crystal & symmetry & system & functional & WF [eV] \\
\hline
TaWMo(100) surface & No. 107 & 12.7 Å slab & MS-PBEl & 4.08 \\
LaRuSn(001) surface & No. 12 & 19.9 Å slab & BEEF-vdW & 3.03 \\
Ir$_{3}$RhIn$_{4}$(100) surface & No. 139 & 11.4 Å slab & r²SCAN & 4.78 \\
RhCu3 & I4/mmm & (100) surface, 7.3 Å film & vdW-DF3-opt1 & 5.05 \\